Calculations on Ga5PAs4 (I-4m2) with PBEsol yield a polycrystalline transverse sound velocity of 2.972 km/s and a θ_D from elastic constants of 349.6 K.
Calculations on ordered Hf0.5Zr0.5Pb2 (P-1) with PET-OMAD-S (machine-learned potential) yield a polycrystalline transverse sound velocity of 1.283 km/s and a θ_D from elastic constants of 147.9 K.
Calculations on Mg3CdS3Se (Pmm2) with PBEsol yield a polycrystalline transverse sound velocity of 2.336 km/s and a θ_D from elastic constants of 271.7 K.
With PBEsol, we obtain for Mg3CaTe4 (P-43m) a polycrystalline transverse sound velocity of 1.409 km/s and a θ_D from elastic constants of 144.2 K.
With PBEsol, we obtain for Cd3HgMg2S3Te3 (P31m) a polycrystalline transverse sound velocity of 1.650 km/s and a θ_D from elastic constants of 180.5 K.
Calculations on Cs3RbCu2P2 (Pm) with PBEsol yield a polycrystalline transverse sound velocity of 1.249 km/s and a θ_D from elastic constants of 133.7 K.
Calculations on In2Bi2SrBa3S10 (Cm) with PET-OMat-S+D3(BJ) (machine-learned potential) yield a polycrystalline transverse sound velocity of 2.120 km/s and a θ_D from elastic constants of 236.1 K.
With HSE06, we obtain for Pd2CoAu (P4/mmm) a polycrystalline transverse sound velocity of 1.288 km/s and a θ_D from elastic constants of 176.4 K.
With PBEsol, we obtain for VSnAsO6 (P312) (remark: not the ground state) a polycrystalline transverse sound velocity of 3.956 km/s and a θ_D from elastic constants of 595.5 K.
Calculations on AgCuAu2Sc2 (I4/mmm) with PET-MAD-S 1.6 (machine-learned potential) yield a polycrystalline transverse sound velocity of 2.011 km/s and a θ_D from elastic constants of 257.7 K.
With PBEsol, we obtain for Ga2Si2S3O3 (P1) a polycrystalline transverse sound velocity of 2.819 km/s and a θ_D from elastic constants of 371.7 K.
Calculations on Au3NbSe2Te2 (Cmm2) with HSE06 yield a polycrystalline transverse sound velocity of 1.518 km/s and a θ_D from elastic constants of 162.1 K.
Calculations on Al4GaN5 (Immm) with PBEsol yield a polycrystalline transverse sound velocity of 6.550 km/s and a θ_D from elastic constants of 1053 K.
With HISS, we obtain for SrAg2Ga (R-3m) a polycrystalline transverse sound velocity of 1.877 km/s and a θ_D from elastic constants of 212.7 K.
Calculations on Co5Fe4 (I4/mmm) with PBEsol yield a polycrystalline transverse sound velocity of 3.056 km/s and a θ_D from elastic constants of 461.4 K.
With PBEsol, we obtain for Mn2GaC MAX phase (P63/mmc) a polycrystalline transverse sound velocity of 3.683 km/s and a θ_D from elastic constants of 554.9 K.
With HSE06, we obtain for SnLa4Se2S (I4/mmm) a polycrystalline transverse sound velocity of 2.487 km/s and a θ_D from elastic constants of 266.9 K.
Calculations on Tl7InS4 (P3m1) with PBEsol (remark: doubtful: it relaxed to a cell whose proportions differ from the given one's by over 8%) yield a polycrystalline transverse sound velocity of 1.011 km/s and a θ_D from elastic constants of 110.7 K.
With PBEsol, we obtain for SrAg2Se2 (I4/mmm) a polycrystalline transverse sound velocity of 1.703 km/s and a θ_D from elastic constants of 201.8 K.
With PBEsol, we obtain for Ca4TeO3 (Pm-3m) a polycrystalline transverse sound velocity of 3.612 km/s and a θ_D from elastic constants of 443.9 K.
With PBEsol, we obtain for HgAs2 (Pna2_1) a polycrystalline transverse sound velocity of 1.686 km/s and a θ_D from elastic constants of 187.4 K.
With PET-OMAD-S (machine-learned potential), we obtain for Be3RuTi4 (Im-3m) a polycrystalline transverse sound velocity of 3.450 km/s and a θ_D from elastic constants of 488.8 K.
Calculations on SnMg4Ca4Ge3 (I4mm) with HSE06 yield a polycrystalline transverse sound velocity of 3.299 km/s and a θ_D from elastic constants of 371.5 K.
Calculations on CaCdF4 (P4/mmm) with r2SCAN yield a polycrystalline transverse sound velocity of 2.877 km/s and a θ_D from elastic constants of 404.9 K.